Simulation summary

Task: estimate the PBE+D3(BJ) result for a (010) slab of FeB-type lanthanum monosilicide [Pnma] (5.9 Å slab).
Answer: WF 3.01 eV

Q: What does LDA give for a neutral selenium vacancy (V_Se) (next to 3 In) in Ga3InSe2S2 [P3m1] (vs. pure elements, 32 atoms/cell) (remark: doubtful: it includes the strain energy of another functional's geometry)?
A: The formation enthalpy is 1.65 eV.